Relaxed structures from a DFT study of the reaction OH* + EtOH → OEt* + H2O (surface group's replacement) on hydroxylated β-Ga2O3(010), with 5.8 terminal OH and 5.8 bridging OH per nm²

They can include metastable forms and reference structures, such as a clean host or a free molecule. Learned potentials proposed many of the starting structures, and made any amorphous part.

A slab (C2Ga48H36O88), relaxed in r2SCAN+rVV10 with the first 64 atoms held:
174
Lattice="11.595 0 0 -2.9132 11.8541 0 0 0 27.5" pbc="T T F"
H 0.086 2.013 6
H 5.876 2.017 6.003
H 3.481 5.823 6.08
H 9.279 5.826 6.08
H 0.776 6.104 6.14
H 6.575 6.106 6.142
H 3.143 9.469 6.338
H 8.938 9.467 6.337
O 2.661 6.245 6.365
O 8.458 6.245 6.366
O -0.102 5.953 6.536
O 5.697 5.956 6.537
O 2.764 10.25 6.752
O 8.56 10.249 6.751
O -0.211 1.915 6.909
O 5.583 1.913 6.912
H -0.789 7.461 7.334
H 5.008 7.463 7.335
H 4.661 0.448 7.402
H 10.461 0.448 7.402
H -1.98 11.414 7.382
H 3.818 11.414 7.382
H 4.384 3.201 7.571
H 10.173 3.206 7.567
Ga 0.117 4.928 8.009
Ga 5.914 4.929 8.009
Ga 2.827 6.977 7.999
Ga 8.624 6.977 8
O 1.466 0.061 8.066
O 7.263 0.061 8.067
O -1.32 7.886 8.054
O 4.477 7.888 8.054
O 1.3 11.826 8.139
O 7.098 11.827 8.137
O 1.547 3.789 8.156
O 7.344 3.789 8.156
O 4.306 3.982 8.152
O 10.102 3.982 8.155
O 1.374 8.075 8.207
O 7.172 8.075 8.207
Ga 1.709 9.922 8.244
Ga 7.506 9.922 8.243
Ga 1.116 1.959 8.26
Ga 6.912 1.959 8.261
Ga 2.921 4.041 9.534
Ga 8.717 4.042 9.535
Ga 4.236 1.048 9.645
Ga 10.034 1.049 9.644
O 2.686 2.036 9.598
O 8.483 2.036 9.598
O 0.06 5.902 9.586
O 5.857 5.903 9.587
O 2.857 5.961 9.554
O 8.654 5.961 9.555
Ga -0.029 7.827 9.558
Ga 5.768 7.827 9.558
O 0.17 9.835 9.603
O 5.967 9.835 9.604
Ga -1.381 10.825 9.586
Ga 4.416 10.825 9.586
O 2.834 9.941 9.747
O 8.632 9.941 9.747
O 0.026 1.931 9.768
O 5.823 1.93 9.769
O 4.15 3.978 11.046
O 9.948 3.98 11.047
O -1.293 7.879 11.041
O 4.504 7.88 11.043
O 1.541 3.847 11.132
O 7.34 3.848 11.132
Ga -0.035 4.838 11.068
Ga 5.762 4.837 11.067
Ga 2.898 7.002 11.075
Ga 8.694 7.002 11.075
O 1.33 8.013 11.139
O 7.127 8.015 11.141
O 4.276 0.047 11.188
O 10.073 0.046 11.188
Ga 1.329 1.867 11.22
Ga 7.129 1.868 11.219
Ga 1.549 9.992 11.212
Ga 7.349 9.991 11.215
O -1.401 11.812 11.158
O 4.397 11.814 11.156
Ga 2.984 4.041 12.56
Ga 8.784 4.042 12.562
O 0.052 5.903 12.568
O 5.847 5.903 12.566
O 2.818 5.96 12.595
O 8.612 5.961 12.595
Ga -0.126 7.818 12.565
Ga 5.669 7.819 12.57
O 0.091 9.798 12.649
Ga 4.356 1.068 12.729
Ga 10.151 1.059 12.735
O 0.173 1.917 12.743
O 5.973 1.924 12.74
O 2.776 2.058 12.655
O 8.577 2.059 12.657
O 5.888 9.798 12.655
O 2.708 9.938 12.743
O 8.504 9.941 12.749
Ga -1.477 10.812 12.715
Ga 4.319 10.812 12.71
O 4.296 3.998 13.994
O 10.094 4.01 13.999
O -1.41 7.843 14.024
O 4.385 7.842 14.033
Ga 0.087 4.892 14.085
Ga 5.882 4.886 14.078
Ga 2.801 6.952 14.145
Ga 8.598 6.959 14.141
O 4.262 0.033 14.247
O 1.639 3.905 14.164
O 7.44 3.909 14.166
O 1.249 7.943 14.166
O 7.044 7.948 14.169
Ga 1.445 9.96 14.228
Ga 7.24 9.955 14.239
O 10.061 0.028 14.259
Ga 1.41 1.893 14.257
Ga 7.212 1.895 14.257
O -1.436 11.824 14.267
O 4.368 11.828 14.257
Ga 3.216 3.987 15.51
Ga 9.014 3.996 15.513
Ga -0.288 7.847 15.531
Ga 5.499 7.848 15.544
O 0.022 1.968 15.64
O 5.819 1.967 15.637
O 2.781 2.161 15.634
O 8.585 2.169 15.631
O 0.114 5.948 15.61
O 5.915 5.947 15.594
O 0.046 9.694 15.586
O 5.837 9.691 15.61
O 2.862 5.873 15.675
O 8.661 5.89 15.681
O 2.742 9.909 15.725
O 8.537 9.888 15.744
Ga 4.212 1.021 15.813
Ga 10.007 1.025 15.823
Ga -1.404 10.795 15.81
Ga 4.392 10.807 15.806
H -0.035 2.747 16.223
H 5.746 2.754 16.21
H -0.34 5.463 16.339
H 5.462 5.478 16.331
H 3.412 6.372 16.359
H 9.196 6.394 16.361
H 2.211 10.308 16.455
H 8.007 10.307 16.464
O 4.541 4.03 16.864
O 10.334 4.044 16.87
O 4.435 7.442 17.012
O -1.337 7.517 17.028
O 4.433 0 17.286
O 10.245 0 17.291
H -1.712 8.3 17.441
O -1.244 11.522 17.447
O 4.572 11.631 17.395
H 0.843 0.081 17.729
H 6.656 0.185 17.675
H 1.973 8.281 17.686
H 0.644 11.695 17.681
H 6.457 11.71 17.692
H 4.24 3.951 17.772
H 10.03 4.013 17.78
H 4.254 9.283 17.976
C 4.08 8.216 18.148
C 2.628 7.976 18.506
H 2.448 6.917 18.71
H 4.724 7.924 18.989
H 2.348 8.547 19.393

A slab (C2Ga48H36O88), relaxed in r2SCAN+rVV10 with the first 64 atoms held:
174
Lattice="11.595 0 0 -2.9132 11.8541 0 0 0 27.5" pbc="T T F"
H 0.086 2.013 6
H 5.876 2.017 6.003
H 3.481 5.823 6.08
H 9.279 5.826 6.08
H 0.776 6.104 6.14
H 6.575 6.106 6.142
H 3.143 9.469 6.338
H 8.938 9.467 6.337
O 2.661 6.245 6.365
O 8.458 6.245 6.366
O -0.102 5.953 6.536
O 5.697 5.956 6.537
O 2.764 10.25 6.752
O 8.56 10.249 6.751
O -0.211 1.915 6.909
O 5.583 1.913 6.912
H -0.789 7.461 7.334
H 5.008 7.463 7.335
H 4.661 0.448 7.402
H 10.461 0.448 7.402
H -1.98 11.414 7.382
H 3.818 11.414 7.382
H 4.384 3.201 7.571
H 10.173 3.206 7.567
Ga 0.117 4.928 8.009
Ga 5.914 4.929 8.009
Ga 2.827 6.977 7.999
Ga 8.624 6.977 8
O 1.466 0.061 8.066
O 7.263 0.061 8.067
O -1.32 7.886 8.054
O 4.477 7.888 8.054
O 1.3 11.826 8.139
O 7.098 11.827 8.137
O 1.547 3.789 8.156
O 7.344 3.789 8.156
O 4.306 3.982 8.152
O 10.102 3.982 8.155
O 1.374 8.075 8.207
O 7.172 8.075 8.207
Ga 1.709 9.922 8.244
Ga 7.506 9.922 8.243
Ga 1.116 1.959 8.26
Ga 6.912 1.959 8.261
Ga 2.921 4.041 9.534
Ga 8.717 4.042 9.535
Ga 4.236 1.048 9.645
Ga 10.034 1.049 9.644
O 2.686 2.036 9.598
O 8.483 2.036 9.598
O 0.06 5.902 9.586
O 5.857 5.903 9.587
O 2.857 5.961 9.554
O 8.654 5.961 9.555
Ga -0.029 7.827 9.558
Ga 5.768 7.827 9.558
O 0.17 9.835 9.603
O 5.967 9.835 9.604
Ga -1.381 10.825 9.586
Ga 4.416 10.825 9.586
O 2.834 9.941 9.747
O 8.632 9.941 9.747
O 0.026 1.931 9.768
O 5.823 1.93 9.769
O 4.15 3.979 11.048
O 9.947 3.976 11.047
O -1.294 7.88 11.039
O 4.503 7.878 11.041
O 1.542 3.849 11.133
O 7.339 3.846 11.133
Ga -0.037 4.837 11.067
Ga 5.763 4.837 11.067
Ga 2.895 7.003 11.073
Ga 8.695 7.002 11.074
O 1.329 8.015 11.138
O 7.127 8.013 11.139
O 4.274 0.05 11.189
O 10.075 0.048 11.187
Ga 1.331 1.87 11.22
Ga 7.128 1.865 11.221
Ga 1.55 9.994 11.212
Ga 7.345 9.992 11.211
O -1.403 11.815 11.157
O 4.396 11.811 11.16
Ga 2.984 4.046 12.561
Ga 8.781 4.038 12.561
O 0.047 5.902 12.567
O 5.847 5.9 12.568
O 2.813 5.963 12.594
O 8.613 5.956 12.591
Ga -0.128 7.819 12.564
Ga 5.669 7.817 12.565
O 0.087 9.802 12.647
O 5.886 9.796 12.645
Ga 4.353 1.069 12.732
Ga 10.154 1.066 12.729
O 0.175 1.926 12.743
O 5.973 1.919 12.745
O 2.776 2.064 12.659
O 8.575 2.056 12.659
O 2.706 9.94 12.744
O 8.504 9.939 12.745
Ga -1.481 10.816 12.714
Ga 4.319 10.815 12.722
O 4.29 4.012 14.002
O 10.092 4.007 14
O -1.416 7.843 14.02
O 4.386 7.836 14.032
Ga 0.082 4.896 14.087
Ga 5.885 4.884 14.083
Ga 2.793 6.964 14.138
Ga 8.599 6.951 14.136
O 10.065 0.033 14.248
O 1.637 3.915 14.174
O 7.441 3.905 14.166
O 1.235 7.943 14.155
O 7.044 7.935 14.161
Ga 1.433 9.965 14.224
Ga 7.239 9.961 14.226
O 4.255 0.037 14.251
Ga 1.41 1.896 14.262
Ga 7.209 1.882 14.264
O -1.44 11.828 14.267
O 4.358 11.816 14.281
Ga 3.204 4 15.513
Ga 9.009 3.99 15.513
Ga 5.516 7.845 15.522
Ga -0.299 7.851 15.529
O 0.018 1.964 15.644
O 5.812 1.976 15.635
O 2.781 2.168 15.636
O 8.579 2.164 15.637
O 5.922 5.929 15.617
O 0.108 5.953 15.612
O 0.036 9.697 15.586
O 5.846 9.696 15.564
O 2.865 5.901 15.679
O 8.659 5.885 15.679
O 2.729 9.876 15.702
O 8.534 9.886 15.739
Ga 4.209 1.021 15.821
Ga 10.003 1.018 15.816
Ga -1.411 10.8 15.813
Ga 4.38 10.76 15.826
H -0.051 2.748 16.221
H 5.751 2.761 16.209
H 5.442 5.448 16.331
H -0.345 5.467 16.34
H 3.399 6.414 16.358
H 9.194 6.394 16.358
H 2.205 10.194 16.466
H 7.996 10.293 16.459
O 10.333 4.042 16.867
O 4.509 4.06 16.885
O -1.358 7.522 17.022
O 4.392 7.627 16.993
O 4.426 0.029 17.309
O 7.3 11.849 17.289
H -1.743 8.306 17.423
O -1.259 11.529 17.448
O 4.547 11.534 17.44
H 0.827 0.088 17.727
H 6.621 0.052 17.738
H 0.636 11.723 17.7
H 6.417 11.712 17.679
H 4.208 3.861 17.776
H 10.033 3.989 17.778
H 7.014 7.854 17.781
C 4.95 7.432 18.283
H 6.082 9.27 18.319
H 5.132 6.36 18.459
C 6.241 8.203 18.481
H 4.207 7.758 19.019
H 6.632 8.053 19.49

A slab (C2Ga48H36O88), relaxed in r2SCAN+rVV10 with the first 64 atoms held:
174
Lattice="11.595 0 0 -2.9132 11.8541 0 0 0 27.5" pbc="T T F"
H 0.086 2.013 6
H 5.876 2.017 6.003
H 3.481 5.823 6.08
H 9.279 5.826 6.08
H 0.776 6.104 6.14
H 6.575 6.106 6.142
H 3.143 9.469 6.338
H 8.938 9.467 6.337
O 2.661 6.245 6.366
O 8.458 6.245 6.366
O -0.102 5.953 6.536
O 5.697 5.956 6.538
O 2.764 10.25 6.752
O 8.56 10.249 6.75
O -0.211 1.915 6.909
O 5.583 1.913 6.912
H -0.789 7.461 7.334
H 5.008 7.463 7.335
H 4.661 0.448 7.402
H 10.461 0.448 7.402
H -1.98 11.414 7.382
H 3.818 11.414 7.382
H 4.384 3.201 7.571
H 10.173 3.206 7.567
Ga 0.117 4.928 8.009
Ga 5.914 4.929 8.009
Ga 2.827 6.977 7.999
Ga 8.624 6.977 8
O 1.466 0.061 8.066
O 7.262 0.062 8.067
O -1.32 7.886 8.054
O 4.476 7.888 8.054
O 1.3 11.826 8.138
O 7.098 11.827 8.137
O 1.547 3.789 8.156
O 7.344 3.789 8.156
O 4.306 3.982 8.152
O 10.102 3.982 8.155
O 1.374 8.075 8.206
O 7.172 8.075 8.206
Ga 1.709 9.922 8.244
Ga 7.506 9.922 8.244
Ga 1.116 1.959 8.26
Ga 6.912 1.959 8.261
Ga 2.921 4.041 9.534
Ga 8.717 4.042 9.535
Ga 4.236 1.048 9.644
Ga 10.034 1.049 9.644
O 2.686 2.036 9.598
O 8.483 2.036 9.598
O 0.06 5.902 9.586
O 5.857 5.903 9.587
O 2.857 5.961 9.554
O 8.654 5.961 9.554
Ga -0.03 7.827 9.558
Ga 5.768 7.827 9.558
O 0.17 9.834 9.603
O 5.967 9.835 9.604
Ga -1.381 10.825 9.586
Ga 4.416 10.825 9.586
O 2.834 9.941 9.747
O 8.632 9.941 9.747
O 0.026 1.931 9.768
O 5.823 1.93 9.769
O 9.948 3.977 11.047
O -1.293 7.88 11.039
O 4.506 7.875 11.044
O 7.338 3.848 11.132
O 1.544 3.85 11.136
O 4.151 3.982 11.051
Ga -0.034 4.837 11.069
Ga 5.763 4.845 11.078
Ga 2.896 7.001 11.072
Ga 8.696 7.002 11.073
O 1.328 8.012 11.136
O 7.128 8.011 11.141
O 4.275 0.048 11.186
O 10.075 0.048 11.187
Ga 1.33 1.873 11.222
Ga 7.128 1.87 11.217
Ga 1.546 9.99 11.206
Ga 7.346 9.99 11.213
O -1.403 11.817 11.157
O 4.394 11.815 11.154
Ga 2.993 4.047 12.572
Ga 8.78 4.044 12.561
O 0.047 5.898 12.571
O 5.846 5.896 12.589
O 2.818 5.965 12.596
O 8.614 5.961 12.591
Ga -0.13 7.816 12.565
Ga 5.672 7.812 12.572
O 0.084 9.806 12.642
O 5.892 9.794 12.642
Ga 4.349 1.066 12.726
Ga 10.159 1.069 12.727
O 0.18 1.927 12.75
O 5.965 1.928 12.748
O 2.776 2.063 12.657
O 8.575 2.056 12.651
O 2.704 9.934 12.735
O 8.504 9.94 12.748
Ga -1.484 10.819 12.714
Ga 4.32 10.802 12.701
O 4.292 3.993 14.014
O 10.091 4.001 14.002
O -1.423 7.85 14.017
O 4.388 7.86 14.032
Ga 0.083 4.889 14.091
Ga 5.878 4.879 14.115
Ga 2.795 6.987 14.127
Ga 8.593 6.956 14.137
O 1.225 7.949 14.141
O 4.269 0.036 14.246
O 10.078 0.037 14.246
Ga 7.216 1.886 14.234
O 1.641 3.91 14.19
O 7.441 3.903 14.156
O 7.039 7.941 14.176
Ga 1.424 9.962 14.21
Ga 7.237 9.964 14.231
O 4.377 11.812 14.246
Ga 1.434 1.9 14.266
O -1.429 11.83 14.268
Ga 3.209 4.022 15.545
Ga 8.996 3.992 15.509
Ga 5.506 7.842 15.538
Ga -0.308 7.851 15.527
O 2.834 2.167 15.624
O 8.582 2.156 15.621
O 5.889 5.922 15.644
O 0.095 5.956 15.608
O 0.039 9.696 15.586
O 5.845 9.709 15.578
O 0.048 1.953 15.666
O 5.9 1.954 15.745
O 2.841 5.933 15.655
O 8.646 5.885 15.675
O 2.731 9.857 15.685
O 8.535 9.9 15.744
Ga 4.251 1.021 15.816
Ga 10.02 1.028 15.806
Ga -1.405 10.805 15.814
Ga 4.371 10.762 15.787
H -0.029 2.742 16.234
H 5.355 5.427 16.33
H -0.354 5.469 16.338
H 6.465 1.565 16.447
H 3.343 6.429 16.359
H 9.179 6.394 16.356
H 2.196 10.159 16.447
H 7.994 10.289 16.469
O 10.321 4.032 16.86
O 4.305 4.297 17.017
O -1.373 7.522 17.015
O 4.392 7.692 17.015
O 4.427 0.014 17.307
O 10.168 0.006 17.288
H 4.769 3.503 17.299
O 4.363 11.801 17.28
H -1.756 8.303 17.424
O -1.235 11.525 17.452
H 0.887 0.15 17.726
H 7.047 7.693 17.706
H 0.626 11.729 17.685
H 3.515 11.701 17.74
H 6.376 11.755 17.686
H 10.027 4.012 17.774
C 4.976 7.435 18.286
H 6.268 9.173 18.305
H 5.064 6.352 18.446
C 6.335 8.092 18.443
H 4.289 7.819 19.049
H 6.755 7.891 19.431

A slab (C2Ga48H36O88), relaxed in r2SCAN+rVV10 with the first 64 atoms held:
174
Lattice="11.595 0 0 -2.9132 11.8541 0 0 0 27.5" pbc="T T F"
H 0.086 2.013 6
H 5.876 2.017 6.003
H 3.481 5.823 6.08
H 9.279 5.826 6.08
H 0.776 6.104 6.14
H 6.575 6.106 6.142
H 3.143 9.469 6.338
H 8.938 9.467 6.337
O 2.661 6.245 6.365
O 8.458 6.245 6.366
O -0.102 5.953 6.536
O 5.697 5.956 6.537
O 2.764 10.25 6.752
O 8.56 10.249 6.751
O -0.211 1.915 6.909
O 5.583 1.913 6.912
H -0.789 7.461 7.334
H 5.008 7.463 7.335
H 4.661 0.448 7.402
H 10.461 0.448 7.402
H -1.98 11.414 7.382
H 3.818 11.414 7.382
H 4.384 3.201 7.571
H 10.173 3.206 7.567
Ga 0.117 4.928 8.009
Ga 5.914 4.929 8.009
Ga 2.827 6.977 7.999
Ga 8.624 6.977 8
O 1.466 0.061 8.066
O 7.263 0.061 8.067
O -1.32 7.886 8.054
O 4.477 7.888 8.054
O 1.3 11.826 8.139
O 7.098 11.827 8.137
O 1.547 3.789 8.156
O 7.344 3.789 8.156
O 4.306 3.982 8.152
O 10.102 3.982 8.155
O 1.374 8.075 8.207
O 7.172 8.075 8.207
Ga 1.709 9.922 8.244
Ga 7.506 9.922 8.243
Ga 1.116 1.959 8.26
Ga 6.912 1.959 8.261
Ga 2.921 4.041 9.534
Ga 8.717 4.042 9.535
Ga 4.236 1.048 9.645
Ga 10.034 1.049 9.644
O 2.686 2.036 9.598
O 8.483 2.036 9.598
O 0.06 5.902 9.586
O 5.857 5.903 9.587
O 2.857 5.961 9.554
O 8.654 5.961 9.555
Ga -0.029 7.827 9.558
Ga 5.768 7.827 9.558
O 0.17 9.835 9.603
O 5.967 9.835 9.604
Ga -1.381 10.825 9.586
Ga 4.416 10.825 9.586
O 2.834 9.941 9.747
O 8.632 9.941 9.747
O 0.026 1.931 9.768
O 5.823 1.93 9.769
O 4.15 3.978 11.046
O 9.948 3.98 11.047
O -1.294 7.88 11.04
O 4.505 7.881 11.043
O 1.541 3.847 11.132
O 7.34 3.848 11.133
Ga -0.035 4.838 11.068
Ga 5.762 4.837 11.067
Ga 2.898 7.002 11.074
Ga 8.694 7.002 11.074
O 1.33 8.013 11.139
O 7.127 8.015 11.141
O 4.276 0.047 11.187
O 10.073 0.046 11.188
Ga 1.329 1.867 11.22
Ga 7.129 1.868 11.219
Ga 1.55 9.992 11.212
Ga 7.348 9.991 11.215
O -1.401 11.812 11.158
O 4.397 11.814 11.156
Ga 2.983 4.041 12.559
Ga 8.784 4.043 12.562
O 0.052 5.903 12.568
O 5.847 5.904 12.566
O 2.818 5.96 12.594
O 8.612 5.962 12.595
Ga -0.127 7.819 12.565
Ga 5.669 7.819 12.57
O 0.091 9.798 12.649
Ga 4.355 1.068 12.729
Ga 10.151 1.058 12.735
O 0.172 1.917 12.743
O 5.973 1.924 12.74
O 2.776 2.058 12.655
O 8.577 2.059 12.657
O 5.888 9.798 12.655
O 2.708 9.939 12.743
O 8.504 9.941 12.75
Ga -1.478 10.812 12.714
Ga 4.319 10.813 12.71
O 4.296 3.999 13.994
O 10.094 4.01 13.999
O -1.411 7.843 14.024
O 4.385 7.842 14.033
Ga 0.087 4.893 14.085
Ga 5.882 4.886 14.079
Ga 2.801 6.952 14.145
Ga 8.597 6.959 14.14
O 4.261 0.033 14.247
O 1.639 3.906 14.164
O 7.44 3.91 14.165
O 1.249 7.943 14.166
O 7.044 7.949 14.168
Ga 1.444 9.96 14.228
Ga 7.24 9.954 14.239
O 10.06 0.027 14.259
Ga 1.41 1.893 14.257
Ga 7.212 1.896 14.257
O -1.437 11.825 14.267
O 4.368 11.829 14.256
Ga 3.216 3.988 15.509
Ga 9.014 3.996 15.513
Ga -0.289 7.847 15.531
Ga 5.496 7.848 15.544
O 0.022 1.968 15.64
O 5.82 1.967 15.636
O 2.782 2.162 15.633
O 8.585 2.17 15.631
O 0.114 5.948 15.61
O 5.915 5.949 15.595
O 0.046 9.694 15.586
O 5.836 9.69 15.611
O 2.862 5.872 15.675
O 8.66 5.889 15.68
O 2.742 9.912 15.724
O 8.537 9.889 15.747
Ga 4.212 1.021 15.814
Ga 10.007 1.025 15.822
Ga -1.404 10.796 15.81
Ga 4.393 10.807 15.806
H -0.037 2.748 16.223
H 5.746 2.753 16.21
H -0.341 5.461 16.338
H 5.461 5.478 16.331
H 3.412 6.374 16.359
H 9.197 6.395 16.36
H 2.211 10.311 16.453
H 8.007 10.311 16.465
O 4.542 4.03 16.863
O 10.336 4.044 16.87
O 4.43 7.44 17.012
O -1.342 7.517 17.026
O 4.434 0 17.286
O 10.246 -0.001 17.29
H -1.727 8.301 17.429
O -1.241 11.525 17.446
O 4.572 11.631 17.396
H 0.848 0.087 17.728
H 6.656 0.185 17.675
H 1.968 8.303 17.651
H 0.645 11.695 17.68
H 6.458 11.709 17.692
H 4.241 3.957 17.772
H 10.032 4.017 17.78
H 4.256 9.282 17.976
C 4.066 8.217 18.144
C 2.606 7.993 18.482
H 2.41 6.937 18.687
H 4.695 7.917 18.994
H 2.32 8.571 19.362
